DFT results

A (110)-oriented surface of potassium erbium double tungstate in C2/c, no. 15 (O-terminated, with 2 O beneath, from the bulk band edges) was studied in DFT-HSE06 (remark: 4f levels left out), where its IP equals 8.04 eV.
A random alloy of Y0.5In0.5TaO4 in P2/c was studied in DFT-r2SCAN, where its volume equals 12.4 Å3/atom.
Within DFT-r2SCAN, a (011)-oriented surface of Ho2Zn(SO4)2(TeO3)2 in P-1, no. 2 (O-terminated, with half a layer of S2O2, O, O and Ho beneath) (remark: 4f levels left out) is found to have a filled surface-state position with respect to the VB maximum of 0.82 eV and a directionally averaged tensile surface stress of 0.7 N/m.
A P-for-Si substitution adjacent to an Al-for-Si substitution in disilicon dinitride oxide in Cmc2_1, no. 36 was studied in DFT-HSE06, where its metastable transition level ε(-1/0) measured from the VBM equals 6.21 eV, its metastable transition level ε(-1/0) measured down from the CBM equals 0.39 eV, its metastable transition level ε(-2/-1) measured from the VBM equals 4.59 eV and its metastable transition level ε(-2/-1) measured down from the CBM equals 2.02 eV.